When WSTe (#164) is calculated with PBE+D3(BJ) (remark: doubtful: the gap is so narrow that the bands may be inverted), the electron band mass is 0.68 m0.